DFT results

Within HSE06 hybrid DFT, K₂CuAs in Cmcm is found to have a calculated smallest direct gap of 2.02 eV and a calculated band gap including spin-orbit coupling of 1.87 eV.

Within HSE06 hybrid DFT, NdGdZn₂As₂O₂ in P4mm (remark: 4f levels left out) is found to have a calculated smallest direct gap of 1.72 eV.

Within HSE06 hybrid DFT, CdC₇H₂O₆·3H₂O in P1 is found to have a calculated smallest direct gap of 4.47 eV and a calculated band gap including spin-orbit coupling of 4.35 eV.

Within GW (G₀W₀@HSE06), In₄SbAs₃ in P-43m is found to have a calculated smallest direct gap of 0.20 eV, a quasiparticle renormalization factor Z at the VBM of 0.74 and a quasiparticle renormalization factor Z at the CBM of 0.76.

Within HSE06 hybrid DFT, CuAlIBr₃ in P1 is found to have a calculated smallest direct gap of 4.09 eV, a calculated band gap including spin-orbit coupling of 3.99 eV and a calculated minimum direct band gap with spin-orbit coupling of 3.99 eV.

Rb₄PbP₂Se₈ in Ibam was studied in HSE06 hybrid DFT, where its calculated smallest direct gap equals 2.70 eV, its calculated band gap including spin-orbit coupling equals 2.31 eV and its calculated minimum direct band gap with spin-orbit coupling equals 2.36 eV. In the lab, Rb4PbP2Se8 (orthorhombic) shows a band gap of 2.22 eV.

CsNa₂MoF₆ in P2₁/c was studied in HSE06 hybrid DFT, where its calculated smallest direct gap equals 3.93 eV.

C₁₄H₁₅FN₄O₄ in P-1 was studied in HSE06 hybrid DFT, where its calculated smallest direct gap equals 4.16 eV and its calculated band gap including spin-orbit coupling equals 4.13 eV.